Simulation summary

InGaZnO4 (amorphous), O atom (neighbours Ga at 1.79 Å (which has 4 O), Zn at 1.93 Å (4 O), Zn at 1.94 Å (4 O)), defect-free quenched configuration #8, spectral broadening 1 eV, measured ZnO peak used as the energy calibration standard
functional: r2SCAN with half a core hole
remark: not checked against measurements; a learned potential made the glass
maximum cross-section σ_max of the 1st of 2 O K-edge absorption peaks: 1.27 Mb
O K-edge absorption cross section at the 2nd of 2 peaks: 0.43 Mb